Ba2HfTaO6 [Fm-3m, #225] | G0W0 from r2SCAN | reduction in band dispersion at E_F by G₀W₀ corrections to r²SCAN 8 % | G0W0 occupied bandwidth (r2SCAN starting point) 0.65 eV | quasiparticle renormalization factor Z at E_F from G₀W₀ on top of r²SCAN 0.63
HgTaS2 [R-3m, #166] | G0W0 from r2SCAN | reduction in band dispersion at E_F by G₀W₀ corrections to r²SCAN -2 % | G0W0 occupied bandwidth (r2SCAN starting point) 7.35 eV | quasiparticle renormalization factor Z at E_F from G₀W₀ on top of r²SCAN 0.69
KBa3Ti2Nb2O12 [P-4m2, #115] | G0W0 from r2SCAN | reduction in band dispersion at E_F by G₀W₀ corrections to r²SCAN 3 % | G0W0 occupied bandwidth (r2SCAN starting point) 0.34 eV | quasiparticle renormalization factor Z at E_F from G₀W₀ on top of r²SCAN 0.59